AlB₇N₈ (P3m1, trigonal), (0001) plane strained biaxially by +0.5% | DFT (PBEsol) | V/N 6.5 A^3/atom
Ti₂Ni₅Pd (I4/mmm, tetragonal) | r2SCAN meta-GGA | V/N 12.0 A^3/atom
MgPd₂Al (P4/mmm, tetragonal) | HSE06 hybrid DFT | V/N 15.1 A^3/atom
ScZn₂SbO₆ (R3, rhombohedral), uniaxially strained by +2.4% along [0001] | r2SCAN meta-GGA | V/N 11.2 A^3/atom